First-principles data

near-interface Ge dangling bond with three Ge back-bonds at HfO$_2$/Ge(001), 0.7 Å into the Ge from interface 2, the lower (001) face of Ge against HfO2, total charge 0, reaction: Ge• + HCl → Ge-Cl + H | DFT-r2SCAN (remark: one path at one site in one model; not checked against measurements) | total-energy change from separated reactants to separated products 0.84 eV
HCOO* on Ir(100), slab cell with a surface area of 1.19 nm² | RPBE//rev-vdW-DF2 (remark: at best metastable in rev-vdW-DF2; a forced packing, past saturation) | mean formation energy per adsorbate at 11.8 per nm², referenced to H$_2$O(g), CH$_4$(g) and H$_2$(g) 3.56 eV
rock salt magnesium oxide, N–Na defect pair (N$_{O}$–Na$_{Mg}$), charge 0, spin 1, about C2v symmetry, nucleus: Na with 5 O at 2.15 to 2.22 Å and 1 N at 2.24 Å, part of the defect, 2.24 Å from the atom with the most spin | DD-PBE0 on HSE06 geometries (remark: the isotropic part lacks core polarization) | ²³Na isotropic hyperfine coupling constant 2.95 MHz | ²³Na axial hyperfine parameter b (with A∥ = a + 2b) 4.77 MHz
a Ga vacancy near the interface of HfO2 on GaAs(110), 5.0 Å into the GaAs from interface 2, the lower (110) face of GaAs against HfO2, at a site bonded to 4 As | DFT-HSE06 (remark: one site in one model; this method missed its lab check) | isotropic part of the 75As hyperfine tensor at the atom with the largest spin, charge state -2 288.8 MHz
CH$_3$C(CH$_2$)NH$_2$* → CH$_3$C(CH)NH$_2$* + H* on Pt(111) | harmonic transition-state theory on r2SCAN+rVV10//rev-vdW-DF2 (remark: the same calculation in rev-vdW-DF2 missed its lab check on barriers) | log10(k$_1$/s⁻¹), forward step, T = 200 °C 5.6 | log10(k$_1$/s⁻¹), forward step, T = 300 °C 6.9 | log10(k$_1$/s⁻¹), forward step, T = 400 °C 7.9 | lg(k$_{rev}$/s⁻¹) at 300 °C, site-normalised, unit coverages 5.7 | log₁₀ of the surface reaction probability per collision from the gas phase at 300 °C 0.0
(OH + H)/AlN(10$\bar{1}$0) at full coverage (one OH atop each surface Al, one H atop each surface N), band of the O-H stretch of hydrogen-bonded OH bonded to Al and Hf (one mode per cell) at the reacting site after the step O-H* + Hf(NMe2)4 → O-Hf(NMe2)3* + HNMe2, 0.9 nm² per periodic cell | r2SCAN+rVV10 (remark: noisy force constants; the product may have lower forms) | bond-projected interatomic force constant in Cartesian coordinates 43.0 eV/Å²
amorphous In-Ga-Zn oxide (In:Ga:Zn = 5:1:6), O atom (neighbours Zn at 2.00 Å (which has 4 O), In at 2.09 Å (4 O), Zn at 2.11 Å (4 O), In at 2.30 Å (6 O); 2.69 Å from the defect) at an O vacancy (charge +2; the missing O was bonded to 2 In and 2 Zn; nearest metals Zn at 2.1 Å, In at 2.2 Å, In at 2.3 Å, Zn at 2.4 Å and Zn at 3.2 Å) | r2SCAN with a full core hole (remark: such values missed their lab check; a learned potential made the glass) | change in oxygen K-edge X-ray absorption onset energy from that of the same atom without the defect -0.20 eV | shift of the intensity-weighted mean energy of the O K-edge absorption vs. the same atom with the defect absent 0.13 eV
amorphous In-Zn oxide (In:Zn = 1:5), In atom (bonded to 6 O; 3.84 Å from the defect) at interstitial H (charge +1; as a hydroxyl; nearest metals Zn at 2.4 Å, Zn at 2.4 Å, Zn at 2.5 Å, Zn at 2.6 Å and Zn at 2.7 Å) | DFT-r2SCAN (remark: such values missed their lab check, which had only other elements; a learned potential made the glass; includes a lasting rearrangement of the glass) | C_Q(¹¹⁵In) 79 MHz | EFG tensor asymmetry 0.68